PBE predicts that HfNiO₃ (R3̄, rhombohedral) has an elastic stiffness coefficient c44 of 67.64 GPa, a largest normal-mode wavenumber at the simulation cell's Brillouin-zone center of 636.3 1/cm, a max. atomic spin moment ms of 1.572 μB, a VRH Poisson's ratio of 0.321, a longitudinal sound speed in the polycrystalline material of 5.481 km s⁻¹ and a polycrystalline transverse sound velocity of 2.816 km s⁻¹.
PBEsol gives a Sn-on-Ga substitution (site 2 of 4) in Ga₈Ca₃ (C2/m, monoclinic) (1 out of 24) a density of states within about 0.4 eV of the Fermi energy of 0.320 states/eV per atom.